{"formula": "3C-silicon carbide", "sg": "F-43m, no. 216", "case": "Au_Si, total magnetic moment 3 μB for q = 0 and 2 μB for q = -1", "xc": "DD-r2SCAN", "remark": "the spin is unsure; such barriers missed their lab check, and real ones can be far lower", "activation barrier for capture of an electron at charge 0, Marcus model [eV]": 0.25, "Marcus barrier for hole capture in charge state -1 [eV]": 2.42}
{"formula": "baddeleyite (zirconium dioxide)", "case": "vanadium dopant on a Zr site, total magnetic moment 0 μB for q = +1 and 1 μB for q = 0", "xc": "HSE06 hybrid DFT", "remark": "such barriers missed their lab check, and real ones can be far lower", "activation barrier for capture of an electron at charge +1, Marcus model [eV]": 1.17}
{"formula": "monoclinic hafnia", "sg": "P21/c, no. 14", "case": "Sc_Hf-V_O pair, O site with Hf coordination number 4 and average bond distance 2.20 Å, supercell moment 0 μB for charge -1, 1 μB for charge -2", "xc": "r2SCAN meta-GGA", "remark": "the pair isn't bound at some charges; one charge would lose its carrier to a band; from an extrapolated curve; such barriers missed their lab check, and real ones can be far lower", "activation barrier for capture of an electron at charge -1, Marcus model [eV]": 0.22}
{"formula": "diamond cubic silicon", "case": "C_Si-C_Si pair, total magnetic moment 0 μB for q = 0 and 1 μB for q = -1", "xc": "HISS", "remark": "the spin is unsure; may be a broken-symmetry spin state; the pair isn't bound at some charges; other motions may carry the capture; such barriers missed their lab check, and real ones can be far lower", "activation barrier for capture of an electron at charge 0, Marcus model [eV]": 0.39}
{"formula": "beta-gallium(III) oxide", "case": "N_O-V_Ga pair, Ga site: 4-fold O coordination, mean distance 1.84 Å, O site: 3-fold Ga coordination, mean distance 1.87 Å, net moment 2 μB (q = 0) and 1 μB (q = -1)", "xc": "HSE06 hybrid DFT", "remark": "one charge is never the lowest (negative U); the host also self-traps holes; such barriers missed their lab check, and real ones can be far lower", "Marcus barrier for hole capture in charge state -1 [eV]": 0.27}
{"formula": "bixbyite indium(III) oxide", "sg": "Ia-3, no. 206", "case": "Hf_In-V_O pair, In site with O coordination number 6 and average bond distance 2.19 Å, supercell moment 0 μB for charge +3, 1 μB for charge +2", "xc": "r2SCAN meta-GGA", "remark": "the pair isn't bound at some charges; the host also self-traps holes; from an extrapolated curve; such barriers missed their lab check, and real ones can be far lower", "Marcus barrier for hole capture in charge state +2 [eV]": 0.49}
{"formula": "wurtzite zinc(II) oxide", "sg": "P63mc, no. 186", "case": "Ag_Zn-V_Zn pair, total magnetic moment 2 μB for q = +1 and 1 μB for q = 0", "xc": "DD-r2SCAN", "remark": "the spin is unsure; the carrier changes its orbital on the way; such barriers missed their lab check, and real ones can be far lower", "Marcus barrier for hole capture in charge state 0 [eV]": 0.00}
{"formula": "rhombohedral LaAlO3", "sg": "R-3c", "case": "N on O's site, net spin 1 μB at charge +4 and 0 μB at charge +3", "xc": "HSE06 hybrid DFT", "remark": "it has rearranged away from the named sites; from an extrapolated curve; such barriers missed their lab check, and real ones can be far lower", "activation barrier for capture of an electron at charge +4, Marcus model [eV]": 2.11, "Marcus barrier for hole capture in charge state +3 [eV]": 0.16}
{"formula": "sinoite (disilicon dinitride oxide)", "case": "Mn_Si, total magnetic moment 3 μB for q = 0 and 4 μB for q = -1", "xc": "r2SCAN meta-GGA", "remark": "such barriers missed their lab check, and real ones can be far lower", "activation barrier for capture of an electron at charge 0, Marcus model [eV]": 2.14, "Marcus barrier for hole capture in charge state -1 [eV]": 0.32}
{"formula": "alpha-Al2O3", "sg": "R-3c", "case": "Ta on Al's site, net spin 0 μB at charge +2 and 1 μB at charge +1", "xc": "DD-r2SCAN", "remark": "the carrier changes its orbital on the way; such barriers missed their lab check, and real ones can be far lower", "activation barrier for capture of an electron at charge +2, Marcus model [eV]": 2.42}
{"formula": "zinc-blende gallium(III) arsenide", "sg": "F-43m, no. 216", "case": "Ga_As-V_As pair, M_tot = 0 μ_B at q = +1, M_tot = 1 μ_B at q = 0, metastable state at q = 0", "xc": "HISS", "remark": "such barriers missed their lab check, and real ones can be far lower", "activation barrier for capture of an electron at charge +1, Marcus model [eV]": 0.06, "classical thermal barrier for hole capture from the 1D configuration-coordinate model, starting charge state 0 [eV]": 0.14, "Marcus barrier for hole capture in charge state 0 [eV]": 0.00}
{"formula": "2H-aluminum nitride", "case": "Cr_Al, total magnetic moment 2 μB for q = +1 and 3 μB for q = 0", "xc": "HSE06 hybrid DFT", "remark": "the carrier changes its orbital on the way; such barriers missed their lab check, and real ones can be far lower", "activation barrier for capture of an electron at charge +1, Marcus model [eV]": 1.39, "classical thermal barrier for hole capture from the 1D configuration-coordinate model, starting charge state 0 [eV]": 0.91, "Marcus barrier for hole capture in charge state 0 [eV]": 0.72}
{"formula": "B1 magnesia", "case": "Cd_Mg, total magnetic moment 1 μB for q = +1 and 0 μB for q = 0", "xc": "DD-r2SCAN", "remark": "such barriers missed their lab check, and real ones can be far lower", "Marcus barrier for hole capture in charge state 0 [eV]": 0.00}
{"formula": "A-lanthana", "case": "Ti_La, M_tot = 1 μ_B at q = 0, M_tot = 0 μ_B at q = -1, metastable state at q = 0", "xc": "r2SCAN meta-GGA", "remark": "the spin is unsure; one vibration describes it poorly; from an extrapolated curve; such barriers missed their lab check, and real ones can be far lower", "activation barrier for capture of an electron at charge 0, Marcus model [eV]": 0.10}
{"formula": "rutile SnO2", "sg": "P42/mnm", "case": "Zn on Sn's site, net spin 1 μB at charge -1 and 0 μB at charge -2", "xc": "r2SCAN meta-GGA", "remark": "from an extrapolated curve; such barriers missed their lab check, and real ones can be far lower", "activation barrier for capture of an electron at charge -1, Marcus model [eV]": 0.21, "classical thermal barrier for hole capture from the 1D configuration-coordinate model, starting charge state -2 [eV]": 0.03, "Marcus barrier for hole capture in charge state -2 [eV]": 0.02}
{"formula": "HfZrO4", "sg": "Pc", "case": "Zn on Hf's site, net spin 0 μB at charge 0 and 1 μB at charge -1", "xc": "DD-r2SCAN", "remark": "a lower electronic state was found; one charge is never the lowest (negative U); one vibration describes it poorly; the carrier changes its orbital on the way; such barriers missed their lab check, and real ones can be far lower", "activation barrier for capture of an electron at charge 0, Marcus model [eV]": 0.05}